- Sr2CoWO6 (strontium cobalt tungstate) [I4/m], (100) surface, 11.0 Å film: DFT (PBEsol) (remark: not the ground state) N(E) within ~0.2 eV of EF 0.338 states/eV per atom, DOS spin polarization near EF -99.77 %, largest local magnetic moment (spin contribution) 2.405 μ_B
- Sn2InZr [P4/mmm], (110) surface, 10.9 Å film: r2SCAN meta-GGA N(E) within ~0.2 eV of EF 0.532 states/eV per atom
- InYNa2I6 [R3]: HSE06 hybrid DFT calculated largest energy gap near the Fermi level 3.408 eV, calculated highest occupied to lowest unoccupied eigenvalue gap 3.408 eV
- IrBa [P63/mmc], point defect V_Ir⁰, 32-atom cell, Ba-rich: r2SCAN+D3(BJ)+SOC (remark: doubtful: it includes the strain energy of another functional's geometry) ΔEf 1.34 eV
- GaIn3P2Sb2 [Pm], point defect V_Sb⁰ (next to 1 Ga and 3 In), 32-atom cell: HSE06 hybrid DFT N(E) within ~0.4 eV of EF 0.111 states/eV per atom
- BaPtIrGe2 [I-4m2]: r2SCAN+SOC N(E) within ~0.4 eV of EF 0.413 states/eV per atom
- Na2CN2 (disodium cyanamide) [C2/m], (010) surface, 4.9 Å film: r2SCAN+rVV10 E_vac − E_VBM 4.46 eV
- Ta3Hf2, (001) thin film, about 9 Å thick ({433} on the underlying cubic axes), with Sc for the outermost Hf: vdW-DF2 calculated VBM–CBM gap 0.00 eV